| formula | symmetry | system | functional | remark | formation energy with Fermi level in mid gap [eV] |
|---|---|---|---|---|---|
| perovskite yttrium orthoscandate | - | oxygen vacancy (V(O)), defect on 8d at 0.19, 0.57, 0.69, under the growth conditions where it forms most easily | r2SCAN with HSE06 band edges | further charges may be stable | -0.41 |
| Ca(OH)Cl | P63mc | Cl on O's site, in the growth that favours it most | r2SCAN with HSE06 band edges | - | 2.21 |
| MgZn7O8 | P3m1 | O vacancy, site 1b at 1/3 2/3 0.88, in the growth that favours it most | r2SCAN with HSE06 band edges | further charges may be stable | 0.38 |
| tetragonal ordered Zr0.75Ti0.25O2 | #121 | interstitial hydrogen atom (H(i)), growth conditions giving the lowest defect formation energy | r2SCAN with HSE06 band edges | - | 0.81 |
| alpha-Zn2V2O7 | C2/c | Zn on V's site, in the growth that favours it most | r2SCAN with HSE06 band edges | further charges may be stable | 4.63 |
| tetragonal Li8N2Te | #109 | tellurium vacancy (V(Te)), growth conditions giving the lowest defect formation energy | r2SCAN with HSE06 band edges | - | 0.57 |
| IrSb2 | P21/c | Ir vacancy, in the growth that favours it most | r2SCAN with HSE06 band edges | - | 2.65 |
| monoclinic SbSe2 | #12 | substitutional chlorine impurity at the selenium site (Cl(Se)), 4i, frac. coords. 0.35 0 0.4, growth conditions minimizing the defect's E_form | r2SCAN+rVV10 with HSE06 band edges | further charges may be stable | 0.47 |
| double perovskite GeLa2MgO6 | - | substitutional nitrogen impurity at the oxygen site (N(O)), growth conditions giving the lowest defect formation energy | r2SCAN with HSE06 band edges | - | 2.00 |
| tetragonal ordered CuIn0.5Al0.5Se2 | #82 | interstitial hydrogen atom (H(i)), growth conditions giving the lowest defect formation energy | r2SCAN with HSE06 band edges | - | 1.72 |
| orthorhombic distrontium stannate (Sr2SnO4) | #64 | native tin interstitial (Sn(i)), growth conditions giving the lowest defect formation energy | r2SCAN with HSE06 band edges | further charges may be stable | 3.13 |
| rhombohedral AgBS2 | #161 | sulfur-on-boron antisite defect (S(B)), growth conditions giving the lowest defect formation energy | r2SCAN with HSE06 band edges | - | 1.81 |
| wurtzite aluminium arsenide | #186 | substitutional germanium impurity at the arsenic site (Ge(As)), growth conditions giving the lowest defect formation energy | r2SCAN with HSE06 band edges | - | 0.32 |
| tetragonal strontium titanium trioxide (SrTiO3) | #99 | native strontium interstitial (Sr(i)), growth conditions giving the lowest defect formation energy | r2SCAN with HSE06 band edges | further charges may be stable; By its imaginary polar vibration the perfect crystal would distort at 0 K, and these numbers are for the undistorted form | 3.41 |
| K3NaTh2O6 | C2/c | interstitial H, in the growth that favours it most | r2SCAN with HSE06 band edges | - | 0.91 |
| LiHo3Ge2O8F2 | C2/c | Mg on Li's site, in the growth that favours it most | r2SCAN with HSE06 band edges | - | -0.28 |